First-principles data

surface reaction CNH₂_ads → NH₂_ads + C_ads over Mo(111) by harmonic transition-state theory on r2SCAN+rVV10//rev-vdW-DF2 (remark: the same calculation in rev-vdW-DF2 missed its lab check on barriers) => log10 of the forward rate constant in s⁻¹ (200 °C) 4.1, log10 of the forward rate constant in s⁻¹ (300 °C) 5.8, log10 of the forward rate constant in s⁻¹ (400 °C) 7.0
reaction Si(CH3)(N(C(CH3)(NCH3))(CH3))* → SiN(C(CH3)(NCH3))(CH3)* + CH3* on Ru(0001) by harmonic transition-state theory on RPBE//rev-vdW-DF2 => log10 of the forward rate constant in s⁻¹ (200 °C) -1.1, log10 of the forward rate constant in s⁻¹ (300 °C) 1.4, log10 of the forward rate constant in s⁻¹ (400 °C) 3.1, log10 of the backward rate constant in s⁻¹ (300 °C, per site at unit coverages) 6.4
reaction AlH(iPr-amd)* → Al(iPr-amd)* + H* on Al/Ni-terminated NiAl(110), iPr-amd: N,N'-diisopropylacetamidinate by harmonic transition-state theory on r2SCAN+rVV10//rev-vdW-DF2 (remark: the same calculation in rev-vdW-DF2 missed its lab check on barriers) => log10 of the forward rate constant in s⁻¹ (200 °C) 12.2, log10 of the forward rate constant in s⁻¹ (300 °C) 12.4, log10 of the forward rate constant in s⁻¹ (400 °C) 12.5, log10 of the backward rate constant in s⁻¹ (300 °C, per site at unit coverages) 11.1
the reaction CH2CO* → CH2C* + O* on Ir(211) by harmonic transition-state theory on RPBE//rev-vdW-DF2 => log10 of the forward rate constant in s⁻¹ (200 °C) 0.6, log10 of the forward rate constant in s⁻¹ (300 °C) 2.5, log10 of the forward rate constant in s⁻¹ (400 °C) 3.8, log10 of the backward rate constant in s⁻¹ (300 °C, per site at unit coverages) 0.5, log10 of the reaction probability per collision from the gas (300 °C) -1.2